Compound, Case, Method, Remark, Lower limit of log10 of the uptake rate on oxidised Co over that on SiOCH at 150 °C, Lower limit of log10 of the uptake rate on oxidised Co over that on SiOCH at 250 °C, Lower limit of log10 of the uptake rate on oxidised Co over that on SiOCH at 350 °C, Upper limit of log10 of the uptake rate on oxidised Co over that on SiOCH at 150 °C, Upper limit of log10 of the uptake rate on oxidised Co over that on SiOCH at 250 °C, Upper limit of log10 of the uptake rate on oxidised Co over that on SiOCH at 350 °C
"wurtzite CoO(0001) with 5.7 bridging OH per nm² (a model of cobalt's native oxide) versus methylated amorphous SiO2 (a model of SiOCH), with 2.8 Si-CH3 and 1.4 OH per nm²", "initial uptake of bis(ethylcyclopentadienyl)ruthenium after the inhibitor acetic acid (100 Pa; a full layer wherever it stays), precursor at 10 Pa", transition-state theory on r2SCAN+rVV10 (no better than guessing on published processes), "this method missed its lab check on sticking probabilities; first steps on ideal surfaces, not a film's selectivity; one patch of a glass that a learned potential made; the limits are for a further step that takes 1 s or no time; the slab may have a lower form; this approach missed its lab check on selectivity; uptake on oxidised Co is rough", -10.7, -12.2, -13.1, 1.7, 0.3, -0.6